We ran HSE06 on a (11-20) slab of FeCo3 (space group R-3m) (slab thickness = 6.2 Å) and found that its near-Fermi-level density of states (DOS, window half-width ≈ 0.2 eV) is 0.194 states/eV per atom, its spin polarization P close to the Fermi level is 15.14 % and its maximum site-projected spin moment is 3.362 μ_B.

When a (110) slab of Ru2IrSi3 (space group P4/mmm) (slab thickness = 6.3 Å) is calculated with HSE06 (remark: doubtful), the near-Fermi-level density of states (DOS, window half-width ≈ 0.2 eV) is 0.234 states/eV per atom.

We ran r2SCAN+D3(BJ)-ATM on the (100) surface of Rh4Pt5 (space group I4/mmm) (8.2 Å film) and found that its near-Fermi-level density of states (DOS, window half-width ≈ 0.2 eV) is 1.774 states/eV per atom.

We ran WC on a (10-10) slab of CaCu2Si (space group P63/mmc) (slab thickness = 7.0 Å) (remark: doubtful) and found that its near-Fermi-level density of states (DOS, window half-width ≈ 0.2 eV) is 0.250 states/eV per atom.

We ran r²SCAN on a (001)-oriented film of Ni2AuCu8 (≈11-Å-thick layer with the outermost Cu substituted by Li, indices in the ordered crystal's lattice basis) and found that its near-Fermi-level density of states (DOS, window half-width ≈ 0.2 eV) is 0.446 states/eV per atom.

We ran r²SCAN on a (100) slab of CaY2As2 (space group P4/mbm) (slab thickness = 11.6 Å) and found that its near-Fermi-level density of states (DOS, window half-width ≈ 0.2 eV) is 0.329 states/eV per atom.

When a (010) slab of LiO3 (space group Imm2) (slab thickness = 5.0 Å) is calculated with r²SCAN, the near-Fermi-level density of states (DOS, window half-width ≈ 0.2 eV) is 0.190 states/eV per atom.

We ran GGA-PBEsol on a (110) slab of Hf2PdAu3 (space group P4mm) (slab thickness = 7.4 Å) and found that its near-Fermi-level density of states (DOS, window half-width ≈ 0.2 eV) is 0.540 states/eV per atom.

When a sheet of Nb5Se2 (space group I4/mmm) (1 layer) is calculated with r2SCAN+D3(BJ), the near-Fermi-level density of states (DOS, window half-width ≈ 0.2 eV) is 0.724 states/eV per atom.

We ran r²SCAN on a (100) slab of Ag2Cu7 (space group C2/m) (slab thickness = 20.8 Å) and found that its near-Fermi-level density of states (DOS, window half-width ≈ 0.2 eV) is 0.274 states/eV per atom.

We ran r²SCAN on a (11-20) slab of Ti4SnBiN2 (space group P-6m2) (slab thickness = 8.0 Å) and found that its near-Fermi-level density of states (DOS, window half-width ≈ 0.2 eV) is 0.578 states/eV per atom.

We ran GGA-PBEsol on a (110) film of LaScAgGa (about 13 Å thick, with Sn for the outermost Ga) and found that its near-Fermi-level density of states (DOS, window half-width ≈ 0.2 eV) is 0.989 states/eV per atom.

We ran r²SCAN on YNiCu (space group Pmma) and found that its near-Fermi-level density of states (DOS, window half-width ≈ 0.2 eV) is 0.624 states/eV per atom.

When a (10-11) slab of Ir3Cu2 (space group R-3m) (slab thickness = 9.2 Å) is calculated with HSE12s, the near-Fermi-level density of states (DOS, window half-width ≈ 0.2 eV) is 0.680 states/eV per atom.

When the (100) surface of SrRuPF (space group P4/nmm) (8.0 Å film) is calculated with r²SCAN, the near-Fermi-level density of states (DOS, window half-width ≈ 0.2 eV) is 0.302 states/eV per atom.

When a (101) film of CaCu4Zn2 (about 8 Å thick (on the ordered crystal's own axes), with Au for the outermost Cu) is calculated with LDA (remark: doubtful), the near-Fermi-level density of states (DOS, window half-width ≈ 0.2 eV) is 0.345 states/eV per atom.

We ran HSE06 on a (110) slab of C49 HfGe2 (slab thickness = 14.7 Å) and found that its near-Fermi-level density of states (DOS, window half-width ≈ 0.2 eV) is 0.204 states/eV per atom.

When a (100) slab of RuCo2CuAl4 (space group I4/mmm) (slab thickness = 5.9 Å) is calculated with HSE06, the near-Fermi-level density of states (DOS, window half-width ≈ 0.2 eV) is 0.313 states/eV per atom, the spin polarization P close to the Fermi level is -4.70 % and the maximum site-projected spin moment is 1.672 μ_B.

We ran vdW-DF on a (101) slab of Sc4ZrRh5 (space group P4/mmm) (slab thickness = 12.4 Å) and found that its near-Fermi-level density of states (DOS, window half-width ≈ 0.2 eV) is 0.693 states/eV per atom.

We ran MS0 on the (100) surface of Hf3CSb (space group Cmcm) (5.2 Å film) and found that its near-Fermi-level density of states (DOS, window half-width ≈ 0.2 eV) is 0.849 states/eV per atom.

When a (110) slab of WNi3Zn2 (space group P4/mmm) (slab thickness = 3.8 Å) is calculated with r²SCAN, the near-Fermi-level density of states (DOS, window half-width ≈ 0.2 eV) is 0.790 states/eV per atom.

When the (110) surface of MgHf2Zr (space group P4mm) (10.9 Å film) is calculated with GGA-PBEsol, the near-Fermi-level density of states (DOS, window half-width ≈ 0.2 eV) is 1.176 states/eV per atom.

We ran GGA-PBEsol on the (11-20) surface of BaAg2 (space group P6/mmm) (9.6 Å film) (remark: doubtful) and found that its near-Fermi-level density of states (DOS, window half-width ≈ 0.2 eV) is 0.453 states/eV per atom.

When ReB2-type RuB2 is calculated with r²SCAN, the near-Fermi-level density of states (DOS, window half-width ≈ 0.2 eV) is 0.352 states/eV per atom.

We ran rVV10 on a (010)-oriented film of Sc3Sb2Te (film thickness ~12 Å, {110}-oriented with respect to the parent cubic axes, Bi in place of the outermost Sb) and found that its near-Fermi-level density of states (DOS, window half-width ≈ 0.2 eV) is 0.716 states/eV per atom.

When a (100) slab of CuAl2-type AgIn2 (slab thickness = 10.2 Å) is calculated with HSE06, the near-Fermi-level density of states (DOS, window half-width ≈ 0.2 eV) is 0.371 states/eV per atom.

We ran vdW-DF2 on the (100) surface of LaFeSn3 (space group I4mm) (9.3 Å film) and found that its near-Fermi-level density of states (DOS, window half-width ≈ 0.2 eV) is 0.734 states/eV per atom, its spin polarization P close to the Fermi level is -44.10 % and its maximum site-projected spin moment is 1.971 μ_B.

When Co2CuAl2 (space group I4/mmm) is calculated with GGA-PBEsol, the near-Fermi-level density of states (DOS, window half-width ≈ 0.2 eV) is 0.812 states/eV per atom, the spin polarization P close to the Fermi level is -58.79 %, the VRH shear modulus G is 70.56 GPa, the Young's modulus (Voigt–Reuss–Hill average) is 184.3 GPa, the c11 is 211.5 GPa and the c12 is 128.6 GPa.

We ran HSE06 on the (100) surface of Ag3Sn (space group I4/mmm) (4.2 Å film) (remark: doubtful: the k-mesh, or the interpolation on it, may be too coarse) and found that its near-Fermi-level density of states (DOS, window half-width ≈ 0.2 eV) is 0.424 states/eV per atom.

We ran vdW-DF3-opt2 on Ca5Ag (space group C2/m) and found that its near-Fermi-level density of states (DOS, window half-width ≈ 0.2 eV) is 1.123 states/eV per atom.

We ran r²SCAN on a (100) slab of Hf3Si (space group I4/mmm) (slab thickness = 6.2 Å) and found that its near-Fermi-level density of states (DOS, window half-width ≈ 0.2 eV) is 1.122 states/eV per atom.

We ran HSE06 on a (100) slab of TiAgIn (space group C2/m) (slab thickness = 21.4 Å) and found that its near-Fermi-level density of states (DOS, window half-width ≈ 0.2 eV) is 0.357 states/eV per atom, its spin polarization P close to the Fermi level is 3.55 % and its maximum site-projected spin moment is 1.468 μ_B.